Computed values

According to r²SCAN+rVV10, BaSiTeO6 (P312, trigonal) has a mean atomic volume of 13.8 A^3/atom.